Simulation summary

MgAg2La [Fm-3m]
functional: PET-OMat-S (machine-learned potential)
remark: without LO-TO splitting
maximum zone-center phonon frequency (no LO-TO splitting): 162 cm^-1

ScBiFe2O6 [R3]
functional: MACE-MPA-0 (machine-learned potential)
remark: without LO-TO splitting
maximum zone-center phonon frequency (no LO-TO splitting): 569 cm^-1

GeSi11 [C222]
functional: PET-OMat-S (machine-learned potential)
remark: without LO-TO splitting
maximum zone-center phonon frequency (no LO-TO splitting): 316 cm^-1

MnNbBi2 [P-3m1]
functional: PET-OMat-S (machine-learned potential)
remark: without LO-TO splitting
maximum zone-center phonon frequency (no LO-TO splitting): 171 cm^-1

WMo [Cmmm]
functional: AM05
remark: without LO-TO splitting
maximum zone-center phonon frequency (no LO-TO splitting): 255 cm^-1

HfSeTe, nanosheet
functional: PET-OMat-S (machine-learned potential)
remark: without LO-TO splitting
maximum zone-center phonon frequency (no LO-TO splitting): 202 cm^-1

Co3Fe [Pm-3m]
functional: GGA-PBEsol
remark: without LO-TO splitting
maximum zone-center phonon frequency (no LO-TO splitting): 308 cm^-1

Ni3In4 [I4/mmm]
functional: PET-OMat-S (machine-learned potential)
remark: without LO-TO splitting
maximum zone-center phonon frequency (no LO-TO splitting): 163 cm^-1